Calculated properties

DFT-HSE06 run on As2 Cs4 Li2 Si1 Te2 (P2/c) finished: theoretical least direct gap = 2.07 eV, theoretical band gap with spin-orbit coupling = 1.76 eV